{"compound": "tetragonal H2 Pd1 Rb2 (001)", "space_group": "#139", "system": "19.0 Å thick film", "method": "r2SCAN", "CBM depth below vacuum [eV]": 0.46}
{"compound": "AsP", "space_group": "P21/m", "system": "sheet, 2 layers", "method": "rVV10", "CBM depth below vacuum [eV]": 4.43}
{"compound": "tetragonal Ga1 La1 O4 Sr1 (100)", "space_group": "#107", "system": "7.7 Å thick film", "method": "HSE06", "CBM depth below vacuum [eV]": 1.45}
{"compound": "monoclinic Ba2 Ge1 O2 Te2 (010)", "space_group": "#11", "system": "12.8 Å thick film", "method": "HSE06", "CBM depth below vacuum [eV]": 3.34}
{"compound": "MgPSe3", "space_group": "R-3", "system": "sheet, 1 layer", "method": "optB86b-vdW", "CBM depth below vacuum [eV]": 3.90}
{"compound": "orthorhombic Mg2 O4 Si1 (001)", "space_group": "#70", "system": "8.1 Å thick film", "method": "r2SCAN", "CBM depth below vacuum [eV]": 3.11}
{"compound": "rhombohedral Pb1 Se2 Sr1 (112̄0)", "space_group": "#166", "system": "4.4 Å thick film", "method": "HSE06", "CBM depth below vacuum [eV]": 2.06}
{"compound": "monoclinic Ir1 P1 Te1 (001)", "space_group": "#14", "system": "12.1 Å thick film", "method": "PBEsol", "CBM depth below vacuum [eV]": 4.66}
{"compound": "Ag1 Br1", "system": "(110)-oriented film, roughly 14 angstroms thick", "method": "HSEsol", "CBM depth below vacuum [eV]": 4.36}
{"compound": "monoclinic I2 S1 Sb2 Se1", "space_group": "#6", "system": "2D slab, 2L", "method": "HISS+SOC", "remark": "doubtful", "CBM depth below vacuum [eV]": 4.62}
{"compound": "MgHg4Se5", "space_group": "I-4m2", "system": "(100) surface, 8.7 Å film", "method": "AM05", "CBM depth below vacuum [eV]": 4.31}
{"compound": "monoclinic Ca1 P1 S3", "space_group": "#12", "system": "2D slab, 2L", "method": "MS-B86bl", "CBM depth below vacuum [eV]": 3.89}
{"compound": "monoclinic Ge5 Si1 (010)", "space_group": "#11", "system": "4.0 Å thick hydrogen-passivated film", "method": "SCAN", "CBM depth below vacuum [eV]": 2.86}
{"compound": "Ga5P3As2", "space_group": "Imm2", "system": "(100) surface, 7.8 Å film", "method": "BLYP", "CBM depth below vacuum [eV]": 3.70}
{"compound": "Sb2 Se3", "system": "2D slab", "method": "PBEsol", "CBM depth below vacuum [eV]": 4.46}
{"compound": "Pt5NiGe4", "space_group": "Amm2", "system": "(010) surface, 3.5 Å film", "method": "PBEsol", "CBM depth below vacuum [eV]": 4.88}
{"compound": "rhombohedral Al1 H6 Nd1 (112̄0)", "space_group": "#166", "system": "15.7 Å thick film", "method": "PBEsol+SOC", "remark": "doubtful", "CBM depth below vacuum [eV]": 4.52}
{"compound": "Li2ZrF6", "space_group": "P-31m", "system": "(10-11) surface, 9.5 Å film", "method": "HSE06", "CBM depth below vacuum [eV]": 2.74}
{"compound": "Cd1 Cl2 F2 Rb2", "system": "(100)-oriented film, thickness ≈ 9 Å, indices referred to the ordered cell, Zn substituted for the outermost Cd", "method": "r2SCAN", "CBM depth below vacuum [eV]": 1.86}
{"compound": "KClF6", "space_group": "R-3", "system": "(11-20) surface, 11.2 Å film", "method": "PBEsol", "CBM depth below vacuum [eV]": 5.14}
{"compound": "Sr2CdAs2", "space_group": "Cmc21", "system": "(100) surface, 4.4 Å film", "method": "HLE16", "CBM depth below vacuum [eV]": 2.67}
{"compound": "monoclinic Ba2 Sb4 Sn2 Sr1 (010)", "space_group": "#12", "system": "10.7 Å thick film", "method": "LDA", "CBM depth below vacuum [eV]": 3.03}
{"compound": "K1 Na1 Se2 Zn1", "system": "(001)-oriented film, thickness ≈ 8 Å, indices referred to the ordered cell, S substituted for the outermost Se", "method": "rMS-RPBEl", "CBM depth below vacuum [eV]": 1.86}
{"compound": "tetragonal Ge1 Te2 (110)", "space_group": "#122", "system": "16.4 Å thick film", "method": "r2SCAN", "CBM depth below vacuum [eV]": 4.92}
{"compound": "CdS", "space_group": "Pmmn", "system": "(010) surface, 19.1 Å film", "method": "r2SCAN", "CBM depth below vacuum [eV]": 4.35, "expt.": "CdS (P63mc): electron affinity 4.5 eV"}
{"compound": "orthorhombic O1 Si1 Sr3 (100)", "space_group": "#62", "system": "10.6 Å thick film", "method": "PBEsol", "CBM depth below vacuum [eV]": 1.73}
{"compound": "InGaS2Se", "space_group": "Cmc21", "system": "sheet, 1 layer", "method": "r2SCAN+D3(BJ)-ATM", "CBM depth below vacuum [eV]": 4.39}
{"compound": "orthorhombic Mg1 O3 Sn2", "space_group": "#59", "system": "2D slab, 2L", "method": "r2SCAN+D3(BJ)", "CBM depth below vacuum [eV]": 2.87}
{"compound": "BaCu2S2", "space_group": "Pnma", "system": "(001) surface, 20.4 Å film", "method": "HSE06", "CBM depth below vacuum [eV]": 1.63}
{"compound": "MgHgTe2", "space_group": "I-42d", "system": "(110) surface, 9.1 Å film", "method": "N12", "CBM depth below vacuum [eV]": 3.63}
{"compound": "Se2 Te1", "system": "Se-site S in a sheet, 1/24 substitution", "method": "LDA", "CBM depth below vacuum [eV]": 3.79}
{"compound": "rhombohedral Bi1 Ca2 La1 O6 (112̄0)", "space_group": "#148", "system": "6.0 Å thick film", "method": "r2SCAN", "CBM depth below vacuum [eV]": 4.05}